Calculated properties

When rutile TiO2 ((001) layer biaxially strained by +2%, I-4 space group) is calculated with r2SCAN+rVV10 (remark: not checked against measurements; its symmetry isn't settled), the mean Ti–X distance (X = bonded atom) is 1.957 Å, the minimum Ti bond distance d_min is 1.886 Å, the ECoN(Ti) is 5.8, the Δr_max(Ti) from the ideal site is 0.11 Å and the Δr_max(O) from the ideal site is 0.01 Å.